HSE06 on r²SCAN geometries gives an O atom (bonded to 2 Ga and 1 Zn; 3.39 Å from the defect) at an O vacancy holding one H (charge +1; as H on metal; the missing O was bonded to 2 Ga and 1 Zn; nearest metals Ga at 1.8 Å, Ga at 2.2 Å, Zn at 2.4 Å, Ga at 2.9 Å and Ga at 3.1 Å) in amorphous Ga-Zn oxide (Ga:Zn = 5:1) (remark: such values missed their lab check; a learned potential made the glass) a ¹⁷O C_Q of 6.08 MHz.
DFT-r2SCAN predicts that an O atom (bonded to 3 In and 1 Zn; 3.35 Å from the defect) at an O vacancy holding one H (charge -1; as H on metal; the missing O was bonded to 2 In and 2 Zn; nearest metals Zn at 1.9 Å, In at 1.9 Å, Zn at 2.1 Å, In at 2.4 Å and Zn at 2.7 Å) in amorphous indium-zinc oxide (1:3 In:Zn) (remark: such values missed their lab check; a learned potential made the glass; it may ionize in a larger cell; metals trap two of the electrons, and in HSE06 such forms are almost never as stable as charge +1; the sign means little, as η is near 1) has a ¹⁷O C_Q of -3.62 MHz and a quadrupolar asymmetry of 0.98.
HSE06 on r²SCAN geometries gives an O atom (bonded to 2 In, 1 Ga and 1 Zn; 3.84 Å from the defect) at an O vacancy (charge +2; the missing O was bonded to 2 In, 1 Ga and 1 Zn; nearest metals In at 2.3 Å, In at 2.3 Å, Ga at 2.3 Å, Zn at 2.4 Å and Ga at 3.6 Å) in amorphous In-Ga-Zn oxide (In:Ga:Zn = 3:2:1) (remark: such values missed their lab check; a learned potential made the glass; includes a lasting rearrangement of the glass) a ¹⁷O C_Q of -3.39 MHz.
LAK on r²SCAN geometries gives an O atom (bonded to 1 In and 4 Zn; to 1 In and 3 Zn without the defect; 3.07 Å from the defect) at an O vacancy (charge 0; the missing O was bonded to 2 In and 2 Zn; nearest metals Zn at 1.5 Å, Zn at 1.6 Å, In at 2.3 Å, In at 2.6 Å and Zn at 2.9 Å) in amorphous indium-zinc oxide (1:2 In:Zn) (remark: such values missed their lab check; a learned potential made the glass) a ¹⁷O C_Q of -1.02 MHz.
DFT-r2SCAN gives an O atom (bonded to 3 In and 1 Zn; 3.86 Å from the defect) at interstitial H (charge +1; as a hydroxyl; nearest metals Zn at 2.5 Å, In at 2.6 Å, In at 2.6 Å, In at 3.0 Å and Zn at 3.2 Å) in amorphous In-Zn oxide (In:Zn = 5:1) (remark: such values missed their lab check; a learned potential made the glass) a ¹⁷O C_Q of -3.52 MHz and a quadrupolar asymmetry of 0.69.
DFT-r2SCAN predicts that an O atom (bonded to 1 In, 2 Ga and 1 Zn; 2.69 Å from the defect) at an O vacancy holding one H (charge +1; as H on metal; the missing O was bonded to 1 Ga and 3 Zn; nearest metals Zn at 1.9 Å, Zn at 1.9 Å, Ga at 2.4 Å, Zn at 3.0 Å and Ga at 3.4 Å) in amorphous indium gallium zinc oxide with an atomic ratio of In:Ga:Zn = 1:3:2 (remark: such values missed their lab check; a learned potential made the glass; the sign means little, as η is near 1) has a ¹⁷O C_Q of 2.96 MHz and a quadrupolar asymmetry of 0.95.
HSE06 on r²SCAN geometries predicts that an O atom (bonded to 2 In, 1 Ga and 1 Zn; 3.73 Å from the defect) at interstitial H (charge +1; as a hydroxyl; nearest metals Ga at 2.3 Å, In at 2.6 Å, In at 2.7 Å, In at 2.9 Å and In at 2.9 Å) in amorphous indium gallium zinc oxide with an atomic ratio of In:Ga:Zn = 2:3:1 (remark: such values missed their lab check; a learned potential made the glass) has a ¹⁷O C_Q of -1.38 MHz.
HSE06 on r²SCAN geometries gives an O atom (bonded to 3 In; 3.01 Å from the defect) at interstitial H (charge -1; as H on metal; nearest metals Zn at 1.6 Å, Ga at 1.8 Å, In at 2.8 Å, In at 3.1 Å and In at 3.3 Å) in amorphous indium gallium zinc oxide with an atomic ratio of In:Ga:Zn = 2:1:2 (remark: such values missed their lab check; a learned potential made the glass; usually not the lowest form at this charge) a ¹⁷O C_Q of 4.45 MHz.